{"formula": "hydroxylated m-HfO2(-111) with terminal and bridging OH coverages of 2.3 and 2.3 nm⁻²", "case": "surface Hf atom (bonded to 6 O, and to N of the adsorbate; 1.5 Å below the adsorbate-free surface's top heavy atom; one of 2 alike) beside intact adsorbed SiH2(NEt2)2, surface concentration Γ = 0.57 nm⁻²", "xc": "PBEsol ΔSCF on r2SCAN+rVV10 geometries", "remark": "its lab check passed, but had no case like this; its calibration, in a metal, may not carry over; less sure for a transition metal in a compound", "core-level Hf 4f7/2 binding energy (from the vacuum level of the adsorbate-free surface, calibrated to one measured line) [eV]": 21.00}
{"formula": "the aqueous cleavage of the Si-H bond of Si(SiH3)F2-H (a cluster model of silicon) by acid hydrolysis with H3O⁺", "case": "3 further explicit waters, etchant at 1 mol/L, associative path", "xc": "r2SCAN-D4/SMD//B3LYP-D4", "remark": "this method missed its lab check; no saddle was found, so a constrained structure stands in for it; probably too high, as the hydronium must stay beside the bond", "Gibbs energy of the first transition state relative to the separated reactants (Si-O forms, 25 °C) [kJ/mol]": 53.1}
{"formula": "Ba-doped polar orthorhombic HfO2 (Pca2₁) with Ba on 6.25% of cation sites and charge-compensating vacancies on 3.12% of O sites", "case": "(111)-oriented film at -2% epitaxial strain, biaxial, one Hf30Ba2O62 special quasirandom structure, uniform switching through the Pbcm phase, oxygen ions passing through the cation planes", "xc": "r2SCAN+rVV10", "remark": "not checked against measurements", "switching barrier [meV per formula unit]": 120.4, "energy of the reversed state relative to the start, with the dopants left in place [meV per formula unit]": -5.1, "spontaneous polarization (half the charge switched along c) [μC/cm²]": 58.5, "spontaneous polarization (normal to the film) [μC/cm²]": 34.8}
{"formula": "homogeneous gas-phase step Rh(Me-amd)(CO)2 + Cl ⟶ Rh(CH3NC(CH2)NCH3)(CO)2 + HCl, with Me-amd = N,N'-dimethylacetamidinate", "case": "Me-amd: N,N'-dimethylacetamidinate", "xc": "PW6B95-D3(BJ)//ωB97X-D3(BJ)", "remark": "the same calculation in ωB97M-V missed its lab check on transition metals' reaction enthalpies", "reaction enthalpy at 298 K [kJ/mol]": -32.3}
{"formula": "a Ga dangling bond (backed by three N) near the interface of Al2O3 on Al0.25Ga0.75N(0001)", "case": "0.9 Å into the Al0.25Ga0.75N from interface 1, the Ga face, (0001), of Al0.25Ga0.75N against Al2O3, total charge 0, reaction: Ga-H + NH3 → Ga-NH2 + H2", "xc": "r2SCAN meta-GGA", "remark": "one path at one site in one model; an end point may not be fully relaxed; not checked against measurements", "energy of the initial state relative to the neutral passivated site alone and NH3 in the gas [eV]": 1.14, "energy of the transition state relative to the neutral passivated site alone and NH3 in the gas [eV]": 1.89, "energy of the final state relative to the neutral passivated site alone and NH3 in the gas [eV]": 1.15}
{"formula": "α-cristobalite SiO2(101) surface with 4.9 single silanol groups/nm²", "case": "reaction O-GaMe2* + N2O → O-GaMe(OMe)* + N2 (oxidant's insertion; following O-H* + GaMe3 → O-GaMe2* + CH4; the grafted Ga is bonded to one O and one OH of the surface), computational cell spanning 1.63 nm^2", "xc": "HSE06-D3(BJ)//r2SCAN+rVV10", "remark": "not checked against measurements", "adsorption energy before reaction (negative if bound) [eV]": -0.26, "reaction energy (from the separated reactants to the separated products) [eV]": -2.91, "reaction energy (from the separated reactants to the adsorbed products, before desorption) [eV]": -3.05, "desorption energy of the gaseous product [eV]": 0.13}
{"formula": "pristine Al(111)", "case": "band of the antisymmetric Ru-Al stretch of Al bonded to eight Al and Ru (mixed with the motion of the slab's own bonds; one mode per cell) at the reacting site after the step RuCp2 → Ru(C5H5)* + C5H5*, slab model with a cell area of 1.1 nm²", "xc": "r2SCAN+rVV10", "remark": "not checked against measurements; the product may have lower forms; less sure, as it couples to atoms that were held", "infrared intensity (per cell, field normal to the surface) [km/mol]": 0.0}
{"formula": "ordered Hf0.5Zr0.5O2", "sg": "Pc", "case": "H_i-W_Hf pair, polar orthorhombic phase, Hf and Zr in alternate (001) planes, charge -2, spin 1/2, about C1 symmetry, nucleus: W with 1 H at 1.71 Å, 6 O at 2.06 to 2.29 Å and 1 Zr at 2.91 Å, part of the defect and with the most spin", "xc": "HSE06 hybrid DFT", "remark": "transition-metal guests' couplings missed their lab check; much of the isotropic part may be the PAW potential's error; the PAW potential made test molecules' isotropic parts too large; the orbital term is left out, and may be large; the isotropic part lacks core polarization; in a test radical the isotropic part was over 25% off the all-electron value", "principal ¹⁸³W hyperfine value (smallest in size) [MHz]": -91.3, "principal ¹⁸³W hyperfine value (middle in size) [MHz]": -142, "principal ¹⁸³W hyperfine value (largest in size) [MHz]": -179}